Calculated properties

Task: estimate the r2SCAN+SOC result for D019 Ir$_{3}$Mo (0001) (thickness t = 4.4 Å).
Answer: electron work function 5.2 eV